Task: estimate the r2SCAN result for O on C's site next to a vacancy of C in 4H-SiC (P63mc) (4H polytype, charge 0, on the C site with 4 Si at 1.89 Å and the C site with 4 Si at 1.88 to 1.90 Å) (remark: such values missed their lab check).
Answer: initial-state C 1s BE shift vs. the perfect crystal (avg. of 2 atoms, 2.7 Å from defect center) -0.08 eV, C 1s initial-state CLS (binding-energy scale, perfect-crystal reference) of one atom at a distance of 3.7 Å from the defect centre 0.15 eV, initial-state C 1s ΔBE referenced to the defect-free host (1 atom, distance to defect center 4.0 Å, algebraic minimum over 2 nonequivalent sites at that distance) 0.15 eV, C 1s BE shift vs. defect-free bulk in the initial-state approximation (single atom 4.0 Å from the defect centre, higher-valued of 2 environments at this distance) 0.31 eV, C 1s initial-state CLS (binding-energy scale, perfect-crystal reference) of one atom at a distance of 4.1 Å from the defect centre 0.19 eV and initial-state C 1s BE shift vs. the perfect crystal (avg. of 2 atoms, 4.3 Å from defect center) 0.18 eV